DFT results

- Nb5Te in Cmmm: r2SCAN meta-GGA lattice constant a 4.588 Å, lattice constant b 13.77 Å, lattice constant c 3.514 Å, density 8.858 g/cm³, mean distance to the nearest neighbour 2.864 Å, shortest distance between two atoms 2.859 Å